Simulation summary

| compound | case | functional | remark | result |
|---|---|---|---|---|
| Si(100)-(2×1) surface made up of H–Si–Si–NH₂ dimers with all NH₂ groups on one side of the row | loss peak (mostly the symmetric N-H stretch of NH2 bonded to Si) in the infrared difference spectrum (after less before, reacting groups only, field normal to the surface, 20 cm-1 line width) of the step N-H* + HfCl4 → N-HfCl3* + HCl, 1.2 nm² cell | r²SCAN+rVV10 | not checked against measurements; the product may have lower forms | infrared (IR) absorption intensity lost per simulation cell, as for one line of the same height 11 km/mol |
| amorphous mixed oxide of indium, gallium and zinc in the atomic proportions 1:4:1 | O atom (bonded to 3 Ga at 1.85 to 1.91 Å), defect-free, quenched sample 6 | r²SCAN | such values missed their lab check; a learned potential made the glass | ¹⁷O quadrupolar coupling constant C_Q 7.09 MHz; quadrupolar asymmetry parameter η_Q 0.12 |
| interstitial H near the interface of HfO2/SiO2 on Si0.5Ge0.5(001) strained to Si | 0.6 Å into the amorphous SiO2 from interface 1, the upper (001) face of Si0.5Ge0.5 against SiO2, bonded to 1 Ge + 1 Si at charge +1, bonded to 1 Si at charge -1 | HSE06 | one site in one model; its depth differs with its charge | integrated spin density in charge state +1 0.00 μ_B; H–Si bond length, the shortest bond of the H atom, in charge state +1 1.591 angstrom; IAO charge of the H atom, charge state +1 -0.15 e |
| clean (100) facet of the cubic polymorph of TaN (distorted structure) | surface Ta atom (bonded to 5 N, and to Zn and C of the adsorbate; 0.6 Å below the adsorbate-free surface's top heavy atom; one of 2 alike) beside intact adsorbed ZnEt2, coverage 0.65 per nm² | PBEsol ΔSCF on r²SCAN+rVV10 geometries | its lab check passed, but had no case like this; the thin slab distorts; the surface is metastable, as it has a lower form; the slab is probably too thin, so it may be 0.4 eV off | Ta 4f7/2 CLS relative to the substrate component -0.18 eV |